## monoclinic Nd4B4O11F2 in C2/c, No. 15
DFT (r2SCAN) results
bulk elastic modulus: 151 GPa

## orthorhombic La3Fe2Ga9 in Immm, No. 71
DFT (r2SCAN) results
ΔH_f: -0.5 eV atom⁻¹

## trigonal Ca2SnTe3 in P-3m1, No. 164
r2SCAN+rVV10 results
E(VB) − E(VB−1): 0.85 eV

## trigonal NaLiCeCl6 in P-31c, No. 163
r2SCAN+rVV10 shifted to the HSE06 gap results
long-wavelength index of refraction: 1.82
high-frequency dielectric constant ε_∞: 3.32
optical constant n at 589 nm: 1.90
zero-frequency electronic birefringence Δn(0): 0.035
birefringence at a wavelength of 589 nm: 0.043
Abbe number V_d: 12

## ZrCuGeSb in P4/nmm
DFT (r2SCAN) results
Zr 4d orbital occupancy per atom: 3.2
DOS-weighted average of E − E_F over occupied Zr 4d states: -2.61 eV
Cu 3d orbital occupancy per atom: 9.8
DOS-weighted average of E − E_F over occupied Cu 3d states: -3.53 eV
Ge 4s orbital occupancy per atom: 1.4
DOS-weighted average of E − E_F over occupied Ge 4s states: -8.60 eV

## Zr6RuIn2 in P-62m
DFT (r2SCAN) results
ρ × λ (worst axis): 25.8 ×10⁻¹⁶ Ω m²
current spin polarization: 18 %

## Y5RuRh4 in P4/mmm
DFT (r2SCAN) results
average Bader volume per Y atom: 14.5 Å³
average Bader volume per Ru atom: 25.2 Å³
average Bader volume per Rh atom: 25.2 Å³

## orthorhombic La2Fe5Si4 in Fmmm, No. 69
DFT (r2SCAN) results
single-crystal elastic constant C11: 180 GPa
single-crystal elastic constant C12: 58.6 GPa
single-crystal elastic constant C13: 91.3 GPa
single-crystal elastic constant C22: 138 GPa
single-crystal elastic constant C23: 77.2 GPa
single-crystal elastic constant C33: 155 GPa